Calculated properties

Calculations on the hop of a host Co atom into an adjacent Co vacancy in CoSi₂ (space group Fm3̄m, No. 225) (3.76 Å hop along (0, 0.5, 0.5) in fractional coordinates) with RPBE (remark: not checked against measurements; the jump passes through an intermediate minimum) yield a migration barrier of 2.44 eV.

Calculations on the jump of one host Al atom into a neighboring Al vacancy in Al3Ti (space group I4/mmm) (2.71 Å jump with fractional vector -0.5, -0.5, 0, from the 4d Al site to an equivalent one, D022 structure) with r2SCAN (remark: not checked against measurements) yield a migration barrier of 0.64 eV.